First-principles data

Compound	Case	Method	Remark	E$_{th}$ (thermochemical, 0 K) [eV]
gas-phase dissociative electron attachment e⁻ + MoCl4(OiPr) → MoCl4 + OiPr⁻	-	ωB97M-V//ωB97X-D3(BJ)	not checked against measurements	0.60
the gas-phase ion-pair formation e⁻ + HfCl3(NH2) → HfCl3⁺ + NH2⁻ + e⁻	-	PBE0-D3(BJ)//ωB97X-D3(BJ)	not checked against measurements	11.76
the gas-phase dissociative electron attachment e⁻ + AlF3(C2H4) → AlF2(C2H4)⁻ + F	-	CCSD(T)//ωB97X-D3(BJ)	not checked against measurements	4.48
the gas-phase dissociative electron attachment e⁻ + MgH(OMe) → Mg(OMe)⁻ + H	-	CCSD(T)//ωB97X-D3(BJ)	not checked against measurements	1.76
the gas-phase dissociative electron attachment e⁻ + nacnac → CH3NC(CH3)CHCCH3⁻ + NMe	parent molecule: the neutral radical of the N,N'-dimethyl-2,4-pentanediiminato ligand	ωB97M-V//ωB97X-D3(BJ)	not checked against measurements	2.86
gas-phase dissociative ionization e⁻ + CuCp(CO) → CuCp + CO⁺ + 2 e⁻	-	PBE0-D3(BJ)//ωB97X-D3(BJ)	not checked against measurements	16.06
the gas-phase dissociative electron attachment e⁻ + MePO3H2 → PO(OH)2⁻ + CH3	parent molecule: methylphosphonic acid	r²SCAN-D4//ωB97X-D3(BJ)	not checked against measurements	1.50
the gas-phase dissociative electron attachment e⁻ + Ta(NtBu)(NMe2)2 → Ta(NtBu)(NMe2) + NMe2⁻	-	B2GP-PLYP-D3(BJ)//ωB97X-D3(BJ)	not checked against measurements	3.50
the gas-phase dissociative ionization e⁻ + TaCl3Br → TaCl3⁺ + Br + 2 e⁻	-	PBE0-D3(BJ)//ωB97X-D3(BJ)	not checked against measurements	11.28
the gas-phase ion-pair formation e⁻ + SiMe(OH)3 → SiMe(OH)2⁺ + OH⁻ + e⁻	-	ωB97M-V//ωB97X-D3(BJ)	not checked against measurements	10.33
Si(NH$_3$) + Cl⁻ channel of DEA to gaseous SiCl(NH$_3$)	-	PBE0-D3(BJ)//ωB97X-D3(BJ)	not checked against measurements	0.77
dissociative ionization of gaseous WOCl$_2$ into WCl$_2$ + O⁺ + 2 e⁻ by electron impact	-	PBE0-D3(BJ)//ωB97X-D3(BJ)	not checked against measurements; a ground state's spin is unsure	21.32
polar dissociation of an isolated Mo(CO)(PF$_3$) molecule to Mo(CO)⁺ and PF$_3$⁻ by electron impact	-	ωB97M-V//ωB97X-D3(BJ)	not checked against measurements; unsure, as CCSD(T) disagrees; a ground state's spin is unsure	7.94
gas-phase dissociative ionization e⁻ + Ti(vinyl)4 → Ti(vinyl)3⁺ + C2H3 + 2 e⁻	-	B2GP-PLYP-D3(BJ)//ωB97X-D3(BJ)	not checked against measurements	8.79
dissociative ionization of gaseous CBr$_2$I into CBr$_2$ + I⁺ + 2 e⁻ by electron impact	-	r²SCAN-D4//ωB97X-D3(BJ)	not checked against measurements	12.23
dissociative attachment of a free electron to YCl$_3$(AsH$_3$) (gas phase, products YCl$_2$(AsH$_3$)⁻ and Cl)	-	PBE0-D3(BJ)//ωB97X-D3(BJ)	not checked against measurements; a ground state's spin is unsure	4.51
the gas-phase dissociative ionization e⁻ + (COF)2 → CFCFO + O⁺ + 2 e⁻	parent molecule: oxalyl fluoride	CCSD(T)//ωB97X-D3(BJ)	a ground state's spin is unsure	21.15
gas-phase ion-pair formation e⁻ + Ti(vinyl)(OMe)3 → Ti(vinyl)(OMe)2⁺ (rearranged) + OCH3⁻ + e⁻	-	r²SCAN-D4//ωB97X-D3(BJ)	not checked against measurements	9.04
the gas-phase dissociative ionization e⁻ + SiMe(CF3) → SiMe + CF3⁺ + 2 e⁻	-	PBE0-D3(BJ)//ωB97X-D3(BJ)	not checked against measurements	12.02
gas-phase dissociative electron attachment e⁻ + HfMeF → HfMe⁻ + F	-	ωB97M-V//ωB97X-D3(BJ)	not checked against measurements; the spin-orbit correction may lower a closed shell slightly too much	6.83
the gas-phase dissociative electron attachment e⁻ + AlEtCl2 → AlEtCl⁻ + Cl	-	CCSD(T)//ωB97X-D3(BJ)	not checked against measurements	3.49
I⁻ formation from gas-phase ZrI by electron attachment with loss of atomic Zr	-	PBE0-D3(BJ)//ωB97X-D3(BJ)	not checked against measurements; a ground state's spin is unsure; an atom's spin-orbit lowering may be too small	0.66
the gas-phase dissociative ionization e⁻ + AlH(iBu) → AlH + iBu⁺ (rearranged) + 2 e⁻	-	B2GP-PLYP-D3(BJ)//ωB97X-D3(BJ)	not checked against measurements	8.26
gas-phase dissociative electron attachment e⁻ + nOctSH → CH3CH2CH2CH2CH2CH2CH2 + CH2SH⁻	parent molecule: 1-octanethiol	CCSD(T)//ωB97X-D3(BJ)	not checked against measurements	2.99